Within r2SCAN+rVV10, a wurtzite GaN (0001) slab model (space group P63mc, 7 cation layers, no substrate) (2×2 cell (35 Å²), OH⁻ on the +P face and H⁺ on the −P face, 3 each, 1 Al-for-Ga substitution(s) in the middle layers) (remark: not checked against measurements) is found to have a layer-resolved mean bond-vector change on doping, cation layer 7 from the positive polar surface of 0.00 Å.